Simulation summary

HSE predicts that ordered YAl0.5In0.5O3 [Cm] ((100) biaxial strain, ε∥ = -3%, ε⊥ = 0) has a computed E_gap of 4.73 eV.

HSE predicts that Mo3Co [Pm-3n] has a computed E_gap of 0.00 eV.